Calculated properties

Cu2InGe in P21/m by r2SCAN -> average QTAIM atomic volume of Cu 14.0 Å^3, average QTAIM atomic volume of In 20.4 Å^3, average QTAIM atomic volume of Ge 17.8 Å^3
monoclinic AgSrBrCl2 in P2_1/m, monoclinic by r2SCAN + spin-orbit coupling -> spin splitting of the valence band 0.00 meV, linear-in-k valence-band spin-splitting parameter 0.00 eV Å, conduction band spin-splitting energy 0.00 meV, linear spin-splitting coefficient of the conduction band 0.00 eV Å
monoclinic C7H5N5 in P2_1/m, monoclinic by r2SCAN+rVV10 -> energy above hull (E_hull) 272 meV/atom, cohesive energy of the solid 5.17 eV atom⁻¹, D_calc 1.55 g/cm3
monoclinic NaPtO5S in C2/c, monoclinic by r2SCAN -> magnetic moment 0.00 μ_B/atom
triclinic C11H12OS2 in P-1, triclinic by r2SCAN+rVV10 -> elastic tensor component C24 -0.4 GPa, elastic tensor component C25 -1.7 GPa, elastic tensor component C26 3.0 GPa, elastic tensor component C34 -1.4 GPa, elastic tensor component C35 -3.0 GPa, elastic tensor component C36 1.5 GPa
MgPd8Cu2 in C2/m by r2SCAN -> ρλ figure of merit along the worst transport axis 17.6 ×10⁻¹⁶ Ω m²
rhombohedral FeV3Hf2 in R-3m, rhombohedral by r2SCAN -> cell volume per atom 15.7 Å³ per atom
orthorhombic Ag4Ba3As4 in Immm, orthorhombic by r2SCAN+rVV10 -> cell volume per atom 24.4 Å³ per atom
tetragonal TaRuZnO6 in P4_2nm, tetragonal by r2SCAN -> maximum spin moment within an atomic sphere 1.53 μ_B, energy of the most stable non-altermagnetic spin configuration with respect to the most stable altermagnetic one -32 meV per magnetic atom
rhombohedral MnGe3Br8 in R-3m, rhombohedral by r2SCAN+U+rVV10 -> pressure derivative of the band gap -34.6 meV/GPa, theoretical band gap volume deformation potential 0.64 eV, theoretical direct band gap deformation potential ∂Eg,dir/∂ln V 2.31 eV, logarithmic derivative of the magnetic moment with respect to volume 0.01, bulk modulus −V(∂P/∂V) 18.6 GPa
CuGaRhO4 in Imma by r2SCAN -> nearest-neighbour bond length d(Cu–O) 1.97 Å, nearest-neighbour bond length d(Ga–O) 1.98 Å, nearest-neighbour bond length d(Rh–O) 2.03 Å
tetragonal GaZn2Cu9 in P4/mmm, tetragonal by r2SCAN -> cell volume per atom 12.0 Å³ per atom